DFT results

Calculations on orthorhombic Hf3Nb6Al5Hg in Pmc2_1, orthorhombic (far pair) with r²SCAN yield a DOS near EF (about ±0.4 eV) of 0.704 states/eV per atom and an energy of the pair relative to the two isolated defects of -0.026 eV.
Calculations on a Ta substitutional on Hf in tetragonal HfMoGa6 in P4/mmm, tetragonal (1 in 4) with r²SCAN yield a substitution energy of 0.90 eV.
With HSE, we obtain for the hexagonal Hf2S(11-20) surface in P6_3/mmc, hexagonal (10.0 Å film) a calculated band-gap energy of 0.00 eV.
With GGA-PBEsol, we obtain for a film, in (10-10) orientation, of GdLa2O3 (about 9 Å thick (on the ordered crystal's own axes)) an electron work function of 2.98 eV.
Calculations on the (100) surface of HfNb2Si2 in P4/mbm (3.4 Å film) with r²SCAN+SOC yield an electron work function of 4.11 eV.
With PET-MAD-S 1.6 (machine-learned potential), we obtain for rhombohedral SrMgAgZn in R3m, rhombohedral a lowest optical phonon frequency at Γ (imaginary shown as negative) of 81.58 1/cm.
With EV93, we obtain for Zr2Co2Au in P4/mbm a calculated band-gap energy of 0.00 eV.
With r²SCAN, we obtain for a neutral Zn-on-Ag antisite (next to 12 Ag, 1 Ca and 1 Zn) in triclinic CaAg11Zn in P-1, triclinic (26-atom cell, from the pure elements) a defect formation energy of 0.10 eV.
Calculations on 1T-ZrTe2 with optB86b-vdW yield a DOS near EF (about ±0.4 eV) of 0.340 states/eV per atom.
Calculations on a vanadium substitutional on Ti in a sheet of TiS2I2 (1 in 8) with GGA-PBEsol yield an E_vac − E_VBM of 5.57 eV.
With r²SCAN, we obtain for the (010) surface of CaSn2S5 in P-1 (12.8 Å film) a surface energy γ of 0.45 J/m².
With GGA-PBEsol, we obtain for the (11-20) surface of FeCo3 in R-3m (3.7 Å film) a total magnetic moment per atom of 2.04 μ_B/atom.
Calculations on MnFe5GeGa in Amm2 with SevenNet-0 (machine-learned potential) yield a bulk modulus of 96 GPa.
With r²SCAN+D3(BJ)-ATM, we obtain for Br substituting for Se (site 2 of 5) in Ga7AlTe3Se5 in P3m1 (1 in 15) (remark: doubtful: it includes the strain energy of another functional's geometry) a substitution energy of 1.59 eV.
Calculations on tetragonal MgRuFeP2 in I-4m2, tetragonal with LAK yield a DOS near EF (about ±0.4 eV) of 0.503 states/eV per atom.
Calculations on a Ga substitutional on Sn in monoclinic CaSn2Br6 in C2/m, monoclinic (1 in 6) with rVV10 yield an a-axis length of 14.52 Å, a lattice parameter b of 4.282 Å, a lattice parameter c of 9.705 Å, an average distance from the impurity site to the 6 nearest atoms of 2.862 Å and an atomic volume change ΔΩ/Ω0 of -1.932 %.